{"compound": "α-cristobalite SiO₂(101) with 4.9 Q3 silanols per nm²", "system": "etch step (*O)3SiF + HF(g) → (*O)2SiF2 + *OH (HF breaking the Si-O back bond), 1.63 nm² supercell", "method": "r2SCAN+rVV10", "remark": "this method missed its lab check on barriers", "intrinsic activation energy (relative to the adsorbed reactant) [eV]": 1.52, "transition-state energy relative to the separated reactants [eV]": 0.85, "backward reaction barrier [eV]": 0.80}
{"compound": "bare Si(100), with buckled dimers (p(2×2))", "system": "reaction BCl3 → BCl2* + Cl* (dissociative adsorption), cell area 1.18 nm²", "method": "r2SCAN+rVV10", "remark": "this method missed its lab check on barriers; no saddle was found", "activation barrier (from the start of the path) [eV]": 0.00}